Simulation summary

r2SCAN+rVV10 with HSE06 band edges predicts that Ce at the Mo position in molybdenite (MoS₂) [P6₃/mmc] (remark: not checked against measurements) has a lowest stable charge of -2 e.

HSE gives Pd at the Zr position in zirconium oxide (ZrO₂) [Pca2₁] a lowest stable charge of -4 e.

DD-RSH-CAM predicts that Mo on Ti's site in Pb2ZrTiO6 [R3m] (remark: a charge may not be stable; the carriers may be the host's own; a further charge may be stable) has a lowest stable charge of -2 e.

DD-RSH-CAM predicts that Sb at the Ga position in zinc-blende GaP (remark: a charge may not be stable) has a lowest stable charge of -1 e.